We ran r2SCAN with HSE06 band edges on the HfO2–largely disordered Ba3Ru interface (remark: a learned potential made the glass; doubtful) and found that its p-type SBH is 4.732 eV. We ran DFT (r2SCAN) on the Al2O3–Tl3W interface (remark: a learned potential made the glass; this method failed a lab check: effective work function on HfO₂) and found that its effective gate work function φ_m,eff is 4.021 eV.